AgAl3As2Se2 [P-4m2], I substituting for Se, 12.5% I
functional: r2SCAN meta-GGA
lattice constant a: 4.036 Å
lattice constant c: 11.94 Å
mean distance from the doped site to its 4 nearest neighbours: 2.941 Å
change in volume per atom: 2.164 %

tetragonal MnN [#139], Ga_Mn, 1 in 16
functional: DFT (PBEsol)
lattice constant a: 2.908 Å
lattice constant c: 4.065 Å
mean distance from the doped site to its 6 nearest neighbours: 2.060 Å
change in volume per atom: 0.973 %